First-principles data

## wurtzite AlN [P63mc], B on Al's site next to Y on Al's site
r2SCAN results
pair binding energy (B<sub>Al</sub>[+] + Y<sub>Al</sub>[0] -> (B<sub>Al</sub>-Y<sub>Al</sub>)[+], isolated defects minus complex): 0.79 eV
pair binding energy (B<sub>Al</sub>[0] + Y<sub>Al</sub>[0] -> (B<sub>Al</sub>-Y<sub>Al</sub>)[0], isolated defects minus complex): 0.45 eV

## CuMg2(PO4)2 [P-1], (010) surface, ending in half a plane of Cu over O
r2SCAN results
local moment on the copper atoms nearest the surface: 0.62 Bohr magnetons